First-principles data

We ran harmonic transition-state theory on rev-vdW-DF2 on the reaction CH3CHCH2* → CH3CHCH* + H* on W(110) (remark: this method missed its lab check on barriers) and found that its log10(kf/s⁻¹) at 200 °C is 11.3, its log10(kf/s⁻¹) at 300 °C is 11.7, its log10(kf/s⁻¹) at 400 °C is 12.0, its log10(k_rev/s⁻¹) at 300 °C, per site at unit coverages is 4.8 and its log10 of the reactive sticking probability at 300 °C is 0.0. We ran harmonic transition-state theory on r2SCAN+rVV10//rev-vdW-DF2 on the reaction Zn(C2H5)(acac)* → Zn(acac)* + C2H5* on Ru(0001) (acac: acetylacetonate) (remark: the same calculation in rev-vdW-DF2 missed its lab check on barriers) and found that its log10(kf/s⁻¹) at 200 °C is 10.2, its log10(kf/s⁻¹) at 300 °C is 10.7, its log10(kf/s⁻¹) at 400 °C is 11.0, its log10(k_rev/s⁻¹) at 300 °C, per site at unit coverages is 7.8 and its log10 of the reactive sticking probability at 300 °C is 0.0. When the reaction Ir(CH3C(O)CC(CH3)O)(CO)2* → Ir(CO)2* + CH3C(O)CC(CH3)O* on Ir(111) is calculated with harmonic transition-state theory on rev-vdW-DF2 (remark: this method missed its lab check on barriers), the log10(kf/s⁻¹) at 200 °C is 8.7, the log10(kf/s⁻¹) at 300 °C is 9.6, the log10(kf/s⁻¹) at 400 °C is 10.2 and the log10(k_rev/s⁻¹) at 300 °C, per site at unit coverages is 9.6. We ran harmonic transition-state theory on rev-vdW-DF2 on the reaction C2H4* → 2 CH2* on Si-terminated hexagonal MoSi2(10-11) (remark: this method missed its lab check on barriers; a much lower path may exist) and found that its log10(kf/s⁻¹) at 200 °C is -2.5, its log10(kf/s⁻¹) at 300 °C is 0.2, its log10(kf/s⁻¹) at 400 °C is 2.1, its log10(k_rev/s⁻¹) at 300 °C, per site at unit coverages is -1.5 and its log10 of the reactive sticking probability at 300 °C is -4.7. When cleavage of hydrogen from surface-bound CH3NCH2, with CH3NCH and H both staying adsorbed, on TaSi2(10-12) terminated by silicon is calculated with harmonic transition-state theory on rev-vdW-DF2 (remark: this method missed its lab check on barriers), the log10(kf/s⁻¹) at 200 °C is 6.0, the log10(kf/s⁻¹) at 300 °C is 7.2, the log10(kf/s⁻¹) at 400 °C is 8.1, the log10(k_rev/s⁻¹) at 300 °C, per site at unit coverages is 6.5 and the log10 of the reactive sticking probability at 300 °C is 0.0. When *RhCl3 + *Al → *RhCl2 + *AlCl on Rh(111) is calculated with harmonic transition-state theory on r2SCAN+rVV10//rev-vdW-DF2 (remark: the same calculation in rev-vdW-DF2 missed its lab check on barriers; no saddle, as the path falls straight to the products; the slab's lower magnetic state isn't used), the log₁₀(k1/s⁻¹), forward step, per site with θ = 1 for each adsorbed reactant, T = 200 °C is 12.3, the log₁₀(k1/s⁻¹), forward step, per site with θ = 1 for each adsorbed reactant, T = 300 °C is 12.2 and the log₁₀(k1/s⁻¹), forward step, per site with θ = 1 for each adsorbed reactant, T = 400 °C is 12.2. We ran harmonic transition-state theory on rev-vdW-DF2 on Al(CH3)2ClI* → Al(CH3)ClI* + CH3* on Al-terminated Al3Ti(110) (remark: this method missed its lab check on barriers; further bonds break past the saddle) and found that its log10(kf/s⁻¹) at 200 °C is 1.8, its log10(kf/s⁻¹) at 300 °C is 3.8, its log10(kf/s⁻¹) at 400 °C is 5.3 and its log10(k_rev/s⁻¹) at 300 °C, per site at unit coverages is 0.3. We ran harmonic transition-state theory on r2SCAN+rVV10//rev-vdW-DF2 on Mo(CH2CHCH2)(ads) → Mo(ads) + CH2CHCH2(ads) on Mo(321) (remark: the same calculation in rev-vdW-DF2 missed its lab check on barriers; the barrier may be too low, as DFT didn't follow the whole path) and found that its log10(kf/s⁻¹) at 200 °C is 6.5, its log10(kf/s⁻¹) at 300 °C is 7.7, its log10(kf/s⁻¹) at 400 °C is 8.5 and its log10(k_rev/s⁻¹) at 300 °C, per site at unit coverages is 7.4. We ran harmonic transition-state theory on optB88-vdW//rev-vdW-DF2 on the reaction W((CH3)3CN)(N(CH3)2)* → W((CH3)3CN)* + N(CH3)2* on Si-terminated tetragonal WSi2(112) (remark: the same calculation in rev-vdW-DF2 missed its lab check on barriers) and found that its log10(kf/s⁻¹) at 200 °C is 8.2, its log10(kf/s⁻¹) at 300 °C is 9.2, its log10(kf/s⁻¹) at 400 °C is 9.8 and its log10(k_rev/s⁻¹) at 300 °C, per site at unit coverages is 7.6. We ran harmonic transition-state theory on rev-vdW-DF2 on the reaction Ni(CH2CHCH2)2* → Ni(CH2CHCH2)(CH2CHCH)* + H* on Al/Ni-terminated NiAl(110) (remark: this method missed its lab check on barriers) and found that its log10(kf/s⁻¹) at 200 °C is 7.4, its log10(kf/s⁻¹) at 300 °C is 8.4, its log10(kf/s⁻¹) at 400 °C is 9.1, its log10(k_rev/s⁻¹) at 300 °C, per site at unit coverages is 3.3 and its log10 of the reactive sticking probability at 300 °C is -1.1. We ran harmonic transition-state theory on rev-vdW-DF2 on the decomposition of chemisorbed or physisorbed Al(CH3)3Cl to surface-bound Al(CH3)3 and Cl on Al/Co-terminated CoAl(110) (remark: this method missed its lab check on barriers; the barrier may be too low, as DFT didn't follow the whole path) and found that its log10(kf/s⁻¹) at 200 °C is 11.8, its log10(kf/s⁻¹) at 300 °C is 12.0, its log10(kf/s⁻¹) at 400 °C is 12.2 and its log10(k_rev/s⁻¹) at 300 °C, per site at unit coverages is 7.7. We ran harmonic transition-state theory on optB88-vdW//rev-vdW-DF2 on CH2CC* → CH2C* + C* on Ru/Si-terminated RuSi(110) (CsCl structure) (remark: the same calculation in rev-vdW-DF2 missed its lab check on barriers) and found that its log10(kf/s⁻¹) at 200 °C is -4.2, its log10(kf/s⁻¹) at 300 °C is -1.3, its log10(kf/s⁻¹) at 400 °C is 0.7 and its log10(k_rev/s⁻¹) at 300 °C, per site at unit coverages is 0.5. We ran harmonic transition-state theory on RPBE//rev-vdW-DF2 on the reaction CCHCHC* + O* → CCHCC* + OH* on Co(0001) and found that its log₁₀(k1/s⁻¹), forward step, per site with θ = 1 for each adsorbed reactant, T = 200 °C is -5.2, its log₁₀(k1/s⁻¹), forward step, per site with θ = 1 for each adsorbed reactant, T = 300 °C is -1.9, its log₁₀(k1/s⁻¹), forward step, per site with θ = 1 for each adsorbed reactant, T = 400 °C is 0.4 and its log10(k_rev/s⁻¹) at 300 °C, per site at unit coverages is 3.1. We ran harmonic transition-state theory on optB88-vdW//rev-vdW-DF2 on CH3N* → CH3* + N* on the Mo/N-terminated β-Mo2N(001) surface (remark: the same calculation in rev-vdW-DF2 missed its lab check on barriers) and found that its log10(kf/s⁻¹) at 200 °C is 2.0, its log10(kf/s⁻¹) at 300 °C is 3.8, its log10(kf/s⁻¹) at 400 °C is 5.1 and its log10(k_rev/s⁻¹) at 300 °C, per site at unit coverages is 0.6. We ran harmonic transition-state theory on RPBE//rev-vdW-DF2 on the reaction Ti(CH3CH(CH2)CH3)(CH3)Cl2* + H* → Ti(CH3)Cl2* + CH3CH(CH3)CH3* on Al-terminated γ-TiAl(110) (remark: a much lower path may exist) and found that its log₁₀(k1/s⁻¹), forward step, per site with θ = 1 for each adsorbed reactant, T = 200 °C is 1.7, its log₁₀(k1/s⁻¹), forward step, per site with θ = 1 for each adsorbed reactant, T = 300 °C is 3.9 and its log₁₀(k1/s⁻¹), forward step, per site with θ = 1 for each adsorbed reactant, T = 400 °C is 5.4. When the reaction HiPr-amd* → iPr-amd* + H* on Cu(111) (HiPr-amd: N,N'-diisopropylacetamidine, iPr-amd: N,N'-diisopropylacetamidinate) is calculated with harmonic transition-state theory on r2SCAN+rVV10//rev-vdW-DF2 (remark: the same calculation in rev-vdW-DF2 missed its lab check on barriers), the log10(kf/s⁻¹) at 200 °C is 5.5, the log10(kf/s⁻¹) at 300 °C is 6.8, the log10(kf/s⁻¹) at 400 °C is 7.7, the log10(k_rev/s⁻¹) at 300 °C, per site at unit coverages is 5.8 and the log10 of the reactive sticking probability at 300 °C is -0.4. When the elementary step SiCl2N(CH3)2* → SiClN(CH3)2* + Cl* on the Si-terminated (011) surface of PtSi (axes b < a < c) is calculated with harmonic transition-state theory on r2SCAN+rVV10//rev-vdW-DF2 (remark: the same calculation in rev-vdW-DF2 missed its lab check on barriers), the log10(kf/s⁻¹) at 200 °C is 6.4, the log10(kf/s⁻¹) at 300 °C is 7.6, the log10(kf/s⁻¹) at 400 °C is 8.5 and the log10(k_rev/s⁻¹) at 300 °C, per site at unit coverages is 3.0. We ran harmonic transition-state theory on r2SCAN+rVV10//rev-vdW-DF2 on the reaction TiI4* → TiI3* + I* on Si-terminated C49-TiSi2(021) (axes a < c < b) (remark: the same calculation in rev-vdW-DF2 missed its lab check on barriers; the surface itself rearranges; the saddle has no imaginary mode on a rigid slab; it probably has a faster way to split) and found that its log10(kf/s⁻¹) at 200 °C is 12.0, its log10(kf/s⁻¹) at 300 °C is 12.2 and its log10(kf/s⁻¹) at 400 °C is 12.3. When the reaction Al(C2H5)2* → Al(C2H5)* + C2H5* on Al/Rh-terminated RhAl(110) is calculated with harmonic transition-state theory on r2SCAN+rVV10//rev-vdW-DF2 (remark: the same calculation in rev-vdW-DF2 missed its lab check on barriers), the log10(kf/s⁻¹) at 200 °C is 10.9, the log10(kf/s⁻¹) at 300 °C is 11.2, the log10(kf/s⁻¹) at 400 °C is 11.5 and the log10(k_rev/s⁻¹) at 300 °C, per site at unit coverages is 9.1. We ran harmonic transition-state theory on r2SCAN+rVV10//rev-vdW-DF2 on the CH2C(CH)NC(CH3)NC(CH2)CH2* → CH2C(CH2)NC(CH3)NCCH2* + CH* reaction on nickel-terminated δ-Ni2Si(100) (axes b < a < c) (remark: the same calculation in rev-vdW-DF2 missed its lab check on barriers) and found that its log10(kf/s⁻¹) at 200 °C is -1.9, its log10(kf/s⁻¹) at 300 °C is 0.8, its log10(kf/s⁻¹) at 400 °C is 2.7 and its log10(k_rev/s⁻¹) at 300 °C, per site at unit coverages is 7.2. We ran harmonic transition-state theory on optB88-vdW//rev-vdW-DF2 on CHCHCHCHC* dissociation into CHCHCHC* and CH* on the N/Ti-terminated TiN(100) surface (remark: the same calculation in rev-vdW-DF2 missed its lab check on barriers) and found that its log10(kf/s⁻¹) at 200 °C is 0.5, its log10(kf/s⁻¹) at 300 °C is 2.6, its log10(kf/s⁻¹) at 400 °C is 4.1 and its log10(k_rev/s⁻¹) at 300 °C, per site at unit coverages is 9.9. We ran harmonic transition-state theory on optB88-vdW//rev-vdW-DF2 on H loss from CH2NH* to give CH2N* and H* on the N-terminated (10-11) facet of epsilon-TaN (remark: the same calculation in rev-vdW-DF2 missed its lab check on barriers) and found that its log10(kf/s⁻¹) at 200 °C is -1.6, its log10(kf/s⁻¹) at 300 °C is 1.0, its log10(kf/s⁻¹) at 400 °C is 2.8, its log10(k_rev/s⁻¹) at 300 °C, per site at unit coverages is -3.1 and its log10 of the reactive sticking probability at 300 °C is 0.0. We ran harmonic transition-state theory on optB88-vdW//rev-vdW-DF2 on the reaction Cu(Cp)* → Cu(cyclo[CCHCHCHCH])* + H* on Al-terminated θ-CuAl2(001) (remark: the same calculation in rev-vdW-DF2 missed its lab check on barriers) and found that its log10(kf/s⁻¹) at 200 °C is -0.9, its log10(kf/s⁻¹) at 300 °C is 1.4, its log10(kf/s⁻¹) at 400 °C is 3.0 and its log10(k_rev/s⁻¹) at 300 °C, per site at unit coverages is 1.4. We ran harmonic transition-state theory on RPBE//rev-vdW-DF2 on cleavage of chlorine from surface-bound Al(CH3)2ClF, with Al(CH3)2F and Cl both staying adsorbed, on Al3Ta(110) terminated by aluminum and found that its log10(kf/s⁻¹) at 200 °C is 5.1, its log10(kf/s⁻¹) at 300 °C is 6.5, its log10(kf/s⁻¹) at 400 °C is 7.4 and its log10(k_rev/s⁻¹) at 300 °C, per site at unit coverages is 9.6.